With r2SCAN+rVV10, we obtain for Al₃GaSnSb₂Te (Cm) (remark: doubtful: it includes the strain energy of another functional's geometry) an energy relative to the composition-weighted average of Ga₄SnSb₂Te and Al₄SnSb₂Te in their I4̄2m forms of 0.846 meV per atom.